Calculated properties

(101) surface of α-cristobalite SiO2 with 4.9 Q³ silanols/nm², band of the antisymmetric C-H stretch of CH2 bonded to C and N (one mode per cell) at the reacting site after the step O-H* + SiMe3(NEt2) → O-SiMe2(NEt2)* + CH4, slab model with a cell area of 1.6 nm²
functional: rev-vdW-DF2
remark: such values missed their lab check in r2SCAN+rVV10; the product may have lower forms
harmonic vibrational frequency: 2980 cm⁻¹